Computed values

With DFT (r2SCAN), we obtain for the point defect Ir_Zn in ordered inverse spinel SnZn2O4 (P4_122, tetragonal) (lattice site of multiplicity 4 and Wyckoff letter a, bonded to 6 O, bond lengths averaging 2.13 Å) a Q_Bader(Ir), q = +3 of 1.96 e, a Q_Bader(Ir), q = +2 of 1.73 e and a Q_Bader(Ir), q = +1 of 1.38 e.
With DFT (r2SCAN), we obtain for the point defect Ir_Al in ordered Ga0.125Al0.875N (Cm, monoclinic) (alloy with ordered site occupancy, 4b crystallographic site with 4 adjacent nitrogen atoms, 1.89 Å away on average) a Q_Bader(Ir), q = +2 of 1.32 e, a Q_Bader(Ir), q = +1 of 1.09 e, a Q_Bader(Ir), q = 0 of 0.82 e, a Q_Bader(Ir), q = -1 of 0.50 e and a Q_Bader(Ir), q = -3 of -0.49 e.
With DFT (r2SCAN), we obtain for the point defect Ir_Al in ordered Ga0.25Al0.75P (P-43m, cubic) (atomically ordered alloy) (remark: this charge state isn't settled) a Q_Bader(Ir), q = 0 of -0.19 e, a Q_Bader(Ir), q = -1 of -0.18 e and a Q_Bader(Ir), q = -2 of -0.31 e.